Computed values

ZrTi₂Co₃ (P4/mmm) was studied in DFT (r2SCAN), where its unscreened plasma energy of free electrons equals 4.10 eV, its least unscreened plasma energy over polarisations equals 3.17 eV, its lowest plasmon equals 15.78 eV, its sunlight absorbed by an opaque piece equals 47 %, its daylight through a 10 nm film equals 21 % and its width of hyperbolic range equals 0.00 eV. Within DFT (r2SCAN), RhSn₂ (I4/mcm) is found to have a unscreened plasma energy of free electrons of 5.10 eV, a least unscreened plasma energy over polarisations of 4.30 eV, a lowest plasmon of 15.47 eV, a plasmonic quality −ε1/ε2 at 633 nm of 0.05, a sunlight absorbed by an opaque piece of 41 % and a daylight through a 10 nm film of 23 %. Mg₈Zn₂Ga₃ (Cmmm) was studied in DFT (r2SCAN), where its unscreened plasma energy of free electrons equals 4.99 eV, its least unscreened plasma energy over polarisations equals 4.42 eV, its lowest plasmon equals 11.83 eV, its plasmonic quality −ε1/ε2 at 633 nm equals 0.75, its sunlight absorbed by an opaque piece equals 26 % and its daylight through a 10 nm film equals 20 %. CaYAuZn (P4mm) was studied in DFT (r2SCAN), where its unscreened plasma energy of free electrons equals 4.29 eV, its least unscreened plasma energy over polarisations equals 3.65 eV, its lowest plasmon equals 11.97 eV, its plasmonic quality −ε1/ε2 at 633 nm equals 0.77, its sunlight absorbed by an opaque piece equals 36 % and its daylight through a 10 nm film equals 45 %. Within DFT (r2SCAN), Ca2Ni3SnGe (Pmma) is found to have a unscreened plasma energy of free electrons of 2.78 eV, a least unscreened plasma energy over polarisations of 1.22 eV, a lowest plasmon of 13.37 eV, a plasmonic quality −ε1/ε2 at 633 nm of 0.32, a sunlight absorbed by an opaque piece of 43 % and a daylight through a 10 nm film of 32 %. Within DFT (r2SCAN), Rh₅Ge₇ (I4mm) is found to have a unscreened plasma energy of free electrons of 2.71 eV, a least unscreened plasma energy over polarisations of 2.61 eV, a lowest plasmon of 19.55 eV, a sunlight absorbed by an opaque piece of 46 %, a daylight through a 10 nm film of 20 % and a width of hyperbolic range of 0.00 eV. MgCuAl (Cmcm) was studied in DFT (r2SCAN), where its unscreened plasma energy of free electrons equals 6.33 eV, its least unscreened plasma energy over polarisations equals 5.53 eV, its lowest plasmon equals 14.57 eV, its plasmonic quality −ε1/ε2 at 633 nm equals 0.36, its sunlight absorbed by an opaque piece equals 29 % and its daylight through a 10 nm film equals 15 %. Within DFT (r2SCAN), MgAuZn (P63/mmc) is found to have a unscreened plasma energy of free electrons of 8.02 eV, a least unscreened plasma energy over polarisations of 7.56 eV, a lowest plasmon of 8.23 eV, a plasmonic quality −ε1/ε2 at 633 nm of 1.9, a sunlight absorbed by an opaque piece of 19 % and a daylight through a 10 nm film of 35 %.